Calculated properties

rhombohedral Li₃LaTe₃ (No. 148) | r2SCAN+rVV10 | hole mass (in the ab plane) 1.6 m_e | hole mass (along c) 0.48 m_e
triclinic C₁₂H₁₁BrN₂O₂ (No. 2) | r2SCAN+rVV10 | hole mass (at 5° from c) 2.0 m_e | hole mass (at 9° from b) 15 m_e | hole mass (at 8° from the normal to the bc plane) 22 m_e
FeIn3Ti2O10 (P21) | r2SCAN+U | hole mass (at 7° from the normal to the bc plane) 2.8 m_e | hole mass (at 7° from c) 4.0 m_e | hole mass (along b) 16 m_e
RbHgAsCl6 (P312) | r2SCAN+rVV10 | hole mass (in the ab plane) 29 m_e | hole mass (along c) 6.2 m_e
monoclinic SmPuN₂Br (No. 11) | DFT-r2SCAN | hole mass (along b) 1.9 m_e | hole mass (along c) 3.3 m_e
NaAgPbF6 (P42nm) | DFT-r2SCAN | hole mass (in the ab plane) 2.5 m_e
Li2Yb5O4(BO3)3 (P21/m) | DFT-r2SCAN | hole mass (along b) 6.4 m_e
orthorhombic CsCa₂Cl₅ (No. 71) | r2SCAN+rVV10 | hole mass (along a) 4.9 m_e | hole mass (along c) 12 m_e | hole mass (along b) 20 m_e
Na2CeYS4 (P2/m) | DFT-r2SCAN | hole mass (along b) 14 m_e
C8H16Cl3N4S2Sb (P-1) | r2SCAN+rVV10 | hole mass (at 13° from c) 1.2 m_e | hole mass (at 22° from a) 4.0 m_e | hole mass (at 14° from the normal to the ac plane) 13 m_e
SrBi2O4 (R-3m) | r2SCAN+rVV10 | hole mass (in the ab plane) 1.2 m_e | hole mass (along c) 49 m_e
trigonal LiAgI₂ (No. 156) | r2SCAN+rVV10 | hole mass (in the ab plane) 0.85 m_e | hole mass (along c) 5.9 m_e
orthorhombic Ba₃ThSe₇ (No. 44) | r2SCAN+rVV10 | hole mass (along b) 0.86 m_e | hole mass (along a) 1.5 m_e | hole mass (along c) 12 m_e
hexagonal Na₂ReO₃ (No. 193) | DFT-r2SCAN | hole mass (in the ab plane) 2.8 m_e | hole mass (along c) 7.7 m_e
rhombohedral CaMgAsCl (No. 166) | r2SCAN+rVV10 | hole mass (in the ab plane) 0.81 m_e
monoclinic Na₂FeAlSi₄O₁₂ (No. 5) | r2SCAN+U | hole mass (along b) 2.3 m_e | hole mass (along a) 7.2 m_e